Compound  Symmetry  System  Method  Ionization energy [eV]
KGaO2  Pbca  (011) surface  DFT-r2SCAN  3.43
monoclinic PbHfO$_{3}$(100) surface  P2$_{1}$/c, no. 14  -  DFT-r2SCAN  4.90
hexagonal AcF$_{3}$(10$\bar{1}$0) surface  P6$_{3}$/mmc, no. 194  -  DFT-r2SCAN  8.16
monoclinic Na$_{2}$Li$_{2}$Sr$_{2}$CaSi$_{2}$N$_{6}$(010) surface  Cm, no. 8  -  DFT-r2SCAN  2.44
cubic TiRuTe(110) surface  F$\bar{4}$3m, no. 216  -  DFT-r2SCAN  4.11
inverse spinel CdIn$_{2}$S$_{4}$(001) surface  Imma, no. 74  -  DFT-r2SCAN  6.83
tetragonal HfSe(100) surface  I4$_{1}$md, no. 109  -  r2SCAN+rVV10  4.21
tetragonal VO$_{2}$(001) surface  P4/nmm, no. 129  -  DFT-r2SCAN  7.00
A-type Y$_{2}$O$_{3}$(0001) surface  -  -  DFT-r2SCAN  6.58
cubic Cu$_{3}$Ge$_{2}$Ta$_{2}$O$_{12}$(100) surface  Pn$\bar{3}$, no. 201  -  r2SCAN+U  7.81
KMg4P3  R-3m  (0001) surface  DFT-r2SCAN  1.79
MgBe2(PO4)2  P21/c  (110) surface  DFT-r2SCAN  8.50
2H-VSe$_{2}$(0001) surface  -  -  r2SCAN+rVV10  5.86
trigonal Th$_{2}$ZrO$_{6}$(0001) surface  P$\bar{3}$m1, no. 164  -  DFT-r2SCAN  5.97
rhombohedral AlCrO$_{3}$(01$\bar{1}$2) surface  R$\bar{3}$, no. 148  -  DFT-r2SCAN  5.47
monoclinic CdPtO$_{2}$(OH)$_{2}$(100) surface  C2/c, no. 15  -  r2SCAN+rVV10  5.11
cubic Cu$_{3}$Hf$_{2}$Ta$_{2}$O$_{12}$(100) surface  Pn$\bar{3}$, no. 201  -  r2SCAN+U  6.00
tetragonal Ta$_{2}$Co$_{2}$GeSi(102) surface  I$\bar{4}$2d, no. 122  spin-paired calculation  DFT-r2SCAN  4.46
hexagonal WN$_{2}$(10$\bar{1}$0) surface  P6$_{4}$22, no. 181  -  DFT-r2SCAN  6.33
monoclinic Cs$_{4}$ZnSe$_{3}$(001) surface  P2$_{1}$/m, no. 11  -  r2SCAN+rVV10  2.66
tetragonal Y$_{2}$ThGeON$_{4}$(112) surface  I4/mcm, no. 140  -  DFT-r2SCAN  4.70
wolframite NiWO$_{4}$(010) surface  -  -  r2SCAN+U  6.96
chalcopyrite BeCN$_{2}$(110) surface  -  -  DFT-r2SCAN  6.37
tetragonal Ba$_{2}$CuInS$_{4}$(100) surface  I$\bar{4}$, no. 82  -  DFT-r2SCAN  4.67